{"compound": "CsEuS2", "space_group": "R-3m", "system": "(11-20) surface, 8.3 Å film", "method": "r2SCAN", "surface formation energy [J m-2]": 0.51}
{"compound": "EuPd3", "space_group": "Pm-3m, No. 221", "system": "(111) slab, 7.1 Å thick film", "method": "PET-OMat-S (machine-learned potential)", "surface formation energy [J m-2]": 0.94}
{"compound": "Zr3Cr2N5", "space_group": "C2/m, No. 12", "system": "(100) slab, 4.4 Å thick film", "method": "HSE12s", "remark": "doubtful: it includes the strain energy of another functional's geometry", "surface formation energy [J m-2]": 2.36}
{"compound": "NbNi3", "space_group": "R-3m, No. 166", "system": "(0001) slab, 6.4 Å thick film", "method": "PET-OMat-S (machine-learned potential)", "surface formation energy [J m-2]": 2.02}
{"compound": "Sc4PdAg3", "space_group": "P4/mmm, No. 123", "system": "(110) slab, 9.4 Å thick film", "method": "PET-OMat-S (machine-learned potential)", "surface formation energy [J m-2]": 1.01}
{"compound": "CaZnO2", "space_group": "Pnma, No. 62", "system": "(001) slab, 16.0 Å thick film", "method": "rigid-ion Morse (force field)", "surface formation energy [J m-2]": 1.70}
{"compound": "NaHgSe", "space_group": "C2/m, No. 12", "system": "(010) slab, 8.0 Å thick film", "method": "PBEsol", "surface formation energy [J m-2]": 0.23}
{"compound": "Pt5Cu", "space_group": "P4/mmm, No. 123", "system": "(110) slab, 3.9 Å thick film", "method": "EAM (force field)", "surface formation energy [J m-2]": 2.39}